Formula  Space group  Case  Theory  Longest Cr–X distance (X = first-shell neighbor) [Å]  Relative change in the (001) interplanar spacing [%]
monoclinic CrTiCN  Cm  +1.2% isotropic strain within the (001) plane  DFT (PBEsol)  2.109  -0.682
orthorhombic tungsten chromium oxide WCr3O8  Cmmm  +0.8% isotropic strain within the (001) plane  DFT (PBEsol)  1.975  -0.596